DFT results

hybrid DFT (HSE06) gives MgZrCo4 (space group F-43m) a near-Fermi-level density of states (DOS, window half-width ≈ 0.4 eV) of 0.399 states/eV per atom, a spin polarisation near the Fermi level of -6.37 % and a largest atomic spin magnetic moment of 1.898 Bohr magnetons.

DFT (PBEsol) predicts that a neutral Sc vacancy (13-fold site) in Sc3Ge2 (space group R-3) (30-atom cell) has a near-Fermi-level density of states (DOS, window half-width ≈ 0.4 eV) of 0.726 states/eV per atom.

DFT (PBEsol) predicts that a neutral missing niobium atom in Ta2NbO6 (space group P42/mnm) (calculated in a cell of 36 atoms) has a near-Fermi-level density of states (DOS, window half-width ≈ 0.4 eV) of 0.221 states/eV per atom.

mTASK predicts that iron incorporated on the palladium sublattice in CsCl-type PdIn (with 12.5% iron) has a near-Fermi-level density of states (DOS, window half-width ≈ 0.4 eV) of 0.308 states/eV per atom, a spin polarisation near the Fermi level of -7.23 % and a largest atomic spin magnetic moment of 2.920 Bohr magnetons.

DFT-LDA gives Zr4CuP (space group P4/mcc) a near-Fermi-level density of states (DOS, window half-width ≈ 0.4 eV) of 0.942 states/eV per atom.

DFT (PBEsol) gives LaY3Au2 (space group P4/mmm) a near-Fermi-level density of states (DOS, window half-width ≈ 0.4 eV) of 1.025 states/eV per atom, a G_VRH of 27.97 GPa, a Hill-averaged Young's modulus of 71.64 GPa, a C11 of 97.45 GPa, a C12 of 42.08 GPa and a C13 of 38.64 GPa.

mBEEF predicts that TaRe3S4Te4 (space group R3m) has a near-Fermi-level density of states (DOS, window half-width ≈ 0.4 eV) of 0.357 states/eV per atom.

DFT (r2SCAN) gives Mo4Cr3 (space group I4/mmm) a near-Fermi-level density of states (DOS, window half-width ≈ 0.4 eV) of 0.718 states/eV per atom.

DFT (PBEsol) predicts that RhNi2Si3 (space group P4/mmm) has a near-Fermi-level density of states (DOS, window half-width ≈ 0.4 eV) of 0.505 states/eV per atom.

DFT (r2SCAN) gives copper incorporated on the manganese sublattice in Mn2Ga5 (space group P4/mbm) (sublattice concentration 1/12) a near-Fermi-level density of states (DOS, window half-width ≈ 0.4 eV) of 0.395 states/eV per atom, a spin polarisation near the Fermi level of 2.68 %, a net spin magnetisation per cell of 28.81 Bohr magnetons and a largest atomic spin magnetic moment of 3.196 Bohr magnetons.

DFT (PBEsol) gives iron incorporated on the palladium sublattice (site 2 of 2) in PtPd3Te8 (space group P-3m1) (sublattice concentration 1/9) a near-Fermi-level density of states (DOS, window half-width ≈ 0.4 eV) of 0.480 states/eV per atom.

DFT (r2SCAN) predicts that Ca3Sn5 (space group Cmcm) has a near-Fermi-level density of states (DOS, window half-width ≈ 0.4 eV) of 0.363 states/eV per atom, a G_VRH of 19.67 GPa, a Hill-averaged Young's modulus of 50.63 GPa, a Poisson's ratio (Voigt–Reuss–Hill average) of 0.287, a v_L (polycrystal) of 3.545 km/s and a v_t (polycrystal) of 1.938 km/s.

SG4 gives Ge substituting for Al (site 1 of 3) in Ca2MgAg3Al4 (space group C222) (1 in 12) a near-Fermi-level density of states (DOS, window half-width ≈ 0.4 eV) of 0.465 states/eV per atom.

DFT (PBEsol) predicts that a neutral missing yttrium atom in Y2Pt9Ag (space group P4/mmm) (calculated in a cell of 24 atoms) has a near-Fermi-level density of states (DOS, window half-width ≈ 0.4 eV) of 0.881 states/eV per atom.

DFT-LDA gives Sc4SbTeS3 (space group Cm) a near-Fermi-level density of states (DOS, window half-width ≈ 0.4 eV) of 0.339 states/eV per atom.

HISS gives Si substituting for Ge (next to 2 Ge and 8 Hf) in Hf4MoGe3 (space group C2/c) (1 in 12) a near-Fermi-level density of states (DOS, window half-width ≈ 0.4 eV) of 0.335 states/eV per atom.

optB86b-vdW gives antimony incorporated on the sulfur sublattice in 2H-tantalum disulfide (sublattice concentration 1/16) (remark: doubtful: the cells may differ in a second way, such as a distortion that only some of them made, so their differences needn't come from the stated change) a near-Fermi-level density of states (DOS, window half-width ≈ 0.4 eV) of 0.628 states/eV per atom.

HISS predicts that molybdenum incorporated on the tungsten sublattice in Ti2WC2 (space group R3m) (with 25% molybdenum) has a near-Fermi-level density of states (DOS, window half-width ≈ 0.4 eV) of 0.174 states/eV per atom.

WC predicts that Sc4PdNi2Cu (space group R-3m) has a near-Fermi-level density of states (DOS, window half-width ≈ 0.4 eV) of 0.723 states/eV per atom.

r2SCAN+SOC predicts that lead incorporated on the antimony sublattice in A15 V3Sb (sublattice concentration 1/8) has a near-Fermi-level density of states (DOS, window half-width ≈ 0.4 eV) of 0.780 states/eV per atom.

DFT (PBEsol) predicts that rhodium incorporated on the nickel sublattice in B20 nickel monosilicide (space group P213) (sublattice concentration 1/16) has a near-Fermi-level density of states (DOS, window half-width ≈ 0.4 eV) of 0.351 states/eV per atom.

DFT (r2SCAN) predicts that BaAu2Ga2 (space group P4/nmm) has a near-Fermi-level density of states (DOS, window half-width ≈ 0.4 eV) of 0.519 states/eV per atom.

hybrid DFT (HSE06) predicts that N substituting for C in SrMo2Si2C (space group P4/mmm) (1 in 4) has a near-Fermi-level density of states (DOS, window half-width ≈ 0.4 eV) of 0.305 states/eV per atom.

DFT (r2SCAN) gives Au substituting for Mg (4-fold site) in Mg9Si5 (space group P63/m) (1 in 18) a near-Fermi-level density of states (DOS, window half-width ≈ 0.4 eV) of 0.209 states/eV per atom.